Simulation summary

Crystal	Symmetry	System	Functional	Result
KLiMn2P2	P4/nmm	transition: Néel	r2SCAN fit to orders, mean field	mean-field Néel temperature T_N from energy mapping 1496 K
WMoF6	P4/mmm	transition: Néel	r2SCAN+U fit to orders, mean field	mean-field Néel temperature T_N from energy mapping 410 K
Li2OsVO6	R3	transition: Néel	r2SCAN+U fit to orders	mean-field Néel temperature T_N from energy mapping 360 K; Curie–Weiss temperature Θ_CW from exchange parameters fitted to magnetic orderings -535 K; spin-wave bandwidth (total-energy mapping method) 77 meV; magnon velocity from energy mapping 51.7 km s⁻¹
CuFeVS4	P-42c	transition: Néel	r2SCAN fit to orders	mean-field Néel temperature T_N from energy mapping 94 K; Curie–Weiss temperature Θ_CW from exchange parameters fitted to magnetic orderings -138 K; spin-wave bandwidth (total-energy mapping method) 15 meV; magnon velocity from energy mapping 12.2 km s⁻¹
AlRuO4	I41md	transition: Néel	r2SCAN fit to orders	mean-field Néel temperature T_N from energy mapping 449 K; Curie–Weiss temperature Θ_CW from exchange parameters fitted to magnetic orderings -796 K; spin-wave bandwidth (total-energy mapping method) 68 meV; magnon velocity from energy mapping 18.7 km s⁻¹
RbNiO2	Pna21	transition: Néel	r2SCAN+U fit to orders	mean-field Néel temperature T_N from energy mapping 998 K; Curie–Weiss temperature Θ_CW from exchange parameters fitted to magnetic orderings -1038 K; spin-wave bandwidth (total-energy mapping method) 175 meV; magnon velocity from energy mapping 53.5 km s⁻¹
calcite-type FeBO3	R-3c	transition: Néel	r2SCAN+U fit to orders, mean field	mean-field Néel temperature T_N from energy mapping 413 K
Tl2MnFe2S5	Imm2	transition: Néel	r2SCAN fit to orders, mean field	mean-field Néel temperature T_N from energy mapping 1873 K